With r2SCAN, we obtain for monoclinic ordered CaHf0.5Zr0.5O3 (C2/m) a V/N of 12.5 Å3/atom.